First-principles data

| crystal | symmetry | method | result |
|---|---|---|---|
| Ir5TaTi6 | Cmmm | r²SCAN | electrons per atom (filled shells, Ti 3d) 2.8; band centre from the Fermi level (filled shells, Ti 3d) -2.84 eV; electrons per atom (filled shells, Ta 5d) 4.4; band centre from the Fermi level (filled shells, Ta 5d) -1.95 eV; electrons per atom (filled shells, Ir 5d) 8.0; band centre from the Fermi level (filled shells, Ir 5d) -3.89 eV |
| In7Au4Ca3 | C2/m | r²SCAN | electrons per atom (filled shells, Au 5d) 9.6; band centre from the Fermi level (filled shells, Au 5d) -5.06 eV; electrons per atom (filled shells, In 5s) 1.3; band centre from the Fermi level (filled shells, In 5s) -5.67 eV; electrons per atom (filled shells, In 5p) 2.4; band centre from the Fermi level (filled shells, In 5p) -3.12 eV |
| Ta2TiO6 | C2/m | r2SCAN+U | electrons per atom (filled shells, Ti 3d) 2.1; band centre from the valence band top (filled shells, Ti 3d) -4.10 eV; electrons per atom (filled shells, Ta 5d) 2.5; band centre from the valence band top (filled shells, Ta 5d) -6.48 eV; electrons per atom (filled shells, O 2p) 4.9; band centre from the valence band top (filled shells, O 2p) -6.04 eV |
| NiCu4Ge2S7 | C2 | r²SCAN | electrons per atom (filled shells, Ge 4p) 2.2; electrons per atom (filled shells, S 3p) 4.7; band centre from the Fermi level (filled shells, S 3p) -4.57 eV |
| Al2AuPtZr2 | P-6m2 | r²SCAN | electrons per atom (filled shells, Zr 4d) 3.0; band centre from the Fermi level (filled shells, Zr 4d) -2.38 eV; electrons per atom (filled shells, Pt 5d) 8.9; band centre from the Fermi level (filled shells, Pt 5d) -3.92 eV; electrons per atom (filled shells, Au 5d) 9.5; band centre from the Fermi level (filled shells, Au 5d) -5.61 eV |
| SnCa4S5 | I4 | r²SCAN | electrons per atom (filled shells, Sn 5s) 1.9; band centre from the valence band top (filled shells, Sn 5s) -5.45 eV; electrons per atom (filled shells, Sn 5p) 1.7; electrons per atom (filled shells, S 3p) 5.3; band centre from the valence band top (filled shells, S 3p) -2.89 eV |
| In2Li3 | R-3m | r²SCAN | electrons per atom (filled shells, In 5s) 1.2; band centre from the Fermi level (filled shells, In 5s) -5.66 eV; electrons per atom (filled shells, In 5p) 2.7; band centre from the Fermi level (filled shells, In 5p) -2.23 eV |
| MoK2Br5Cl | C2 | r2SCAN+U+rVV10 | electrons per atom (filled shells, K 3p) 6.0; band centre from the valence band top (filled shells, K 3p) -12.30 eV; electrons per atom (filled shells, Mo 4d) 4.5; band centre from the valence band top (filled shells, Mo 4d) -3.03 eV; electrons per atom (filled shells, Br 4p) 5.4; band centre from the valence band top (filled shells, Br 4p) -1.55 eV |
| HfNbMoIr | F-43m | r²SCAN | electrons per atom (filled shells, Ir 5d) 7.8; band centre from the Fermi level (filled shells, Ir 5d) -3.96 eV |
| NiPrC2 | Amm2 | r²SCAN | electrons per atom (filled shells, Pr 5d) 2.1; band centre from the Fermi level (filled shells, Pr 5d) -3.46 eV; electrons per atom (filled shells, Ni 3d) 8.7; band centre from the Fermi level (filled shells, Ni 3d) -2.59 eV; electrons per atom (filled shells, C 2p) 3.2; band centre from the Fermi level (filled shells, C 2p) -5.31 eV |
| BaCaBi | P4/nmm | r2SCAN+rVV10 | electrons per atom (filled shells, Ba 5p) 6.0; band centre from the Fermi level (filled shells, Ba 5p) -14.55 eV; electrons per atom (filled shells, Bi 6s) 1.8; band centre from the Fermi level (filled shells, Bi 6s) -10.82 eV; electrons per atom (filled shells, Bi 6p) 4.8; band centre from the Fermi level (filled shells, Bi 6p) -2.35 eV |
| InZn2Au4 | Cmcm | r²SCAN | electrons per atom (filled shells, Au 5d) 9.7; band centre from the Fermi level (filled shells, Au 5d) -4.95 eV; electrons per atom (filled shells, Zn 3d) 10; band centre from the Fermi level (filled shells, Zn 3d) -7.82 eV; electrons per atom (filled shells, In 5s) 1.4; band centre from the Fermi level (filled shells, In 5s) -5.94 eV |